Task: estimate the r²SCAN+rVV10 result for SiMe2(NMe2)2 adsorbed on bare GaAs(110) (0.74 intact molecules per nm²).
Answer: shortest N-Ga bond length between adsorbate and surface 2.15 Å, largest change in Si-N bond length on adsorption 0.124 Å, largest change in C-N bond length on adsorption 0.038 Å and largest change in Si-C bond length on adsorption -0.015 Å